First-principles data

## Li$_{2}$SeI$_{6}$ [R$\bar{3}$, no. 148], 2D form, 2 layers
MS0 results
electron affinity: 4.44 eV

## ordered GeS$_{0.125}$Se$_{0.875}$ [Pm, no. 6], bromine-on-selenium substitution ($\mathrm{Br_{Se}}$) (site 3 of 5), 1 in 14
HSE results
remark: doubtful: it includes the strain energy of another functional's geometry
substitution energy E$_{sub}$: 0.94 eV

## AuAgSb [F$\bar{4}$3m, no. 216], (110) face, 4.5 Å film
r²SCAN+SOC results
surface energy γ: 0.66 J/m2

## FrLi$_{3}$S$_{2}$ [P$\bar{3}$m1, no. 164]
rSCAN results
strong-absorption onset (α = 10 μm⁻¹): 3.840 eV
reflectivity R(λ = 589 nm): 8.859 %
real part of the complex refractive index at 589 nm: 1.848
589 nm extinction coefficient: 0.000
real part of the complex refractive index at 193 nm: 1.661
193 nm extinction coefficient: 0.440

## CsNa$_{2}$H$_{2}$F [Immm, no. 71]
r²SCAN+D4 results
computed maximum gap around the Fermi energy: 3.252 eV
computed gap between the highest occupied and lowest unoccupied levels: 3.252 eV

## Zr$_{3}$N$_{2}$S [P6$_{3}$/mmc, no. 194], carbon-on-sulfur substitution ($\mathrm{C_{S}}$), 1 in 6
HSE results
N(E) within ~0.4 eV of E$_{F}$: 0.272 states/eV per atom

## AlB2-type MnB$_{2}$, arsenic-on-manganese substitution ($\mathrm{As_{Mn}}$), 1 in 8
r²SCAN results
remark: not the ground state
substitution energy E$_{sub}$: 4.74 eV

## Ga3Al5PAs7 [Pm], neutral As vacancy (site 7 of 7), 32-atom cell
r²SCAN results
remark: doubtful
net spin magnetization integrated over the cell: 1 μB

## MgNi$_{2}$P$_{2}$ [I4/mmm, no. 139]
LDA results
remark: doubtful: it includes the strain energy of another functional's geometry
ΔE$_{f}$: -0.65 eV per atom

## Sc$_{4}$RhInGa$_{2}$ [R$\bar{3}$m, no. 166], (11$\bar{2}$0) face, 4.7 Å film
GGA-PBEsol results
work function: 3.45 eV

## BaCo$_{6}$As$_{4}$ [I4/mmm, no. 139], (101) face, 11.2 Å film
GGA-PBEsol results
N(E) within ~0.2 eV of E$_{F}$: 0.815 states/eV per atom
electron spin polarization in an energy window around E$_{F}$: -21.11 %
highest spin magnetic moment among all atomic sites: 0.769 μB

## Sc$_{3}$Pt$_{2}$Au [P4/mmm, no. 123], copper-on-platinum substitution ($\mathrm{Cu_{Pt}}$), 1 in 8
r²SCAN+SOC results
remark: doubtful: it includes the strain energy of another functional's geometry
substitution energy E$_{sub}$: 1.76 eV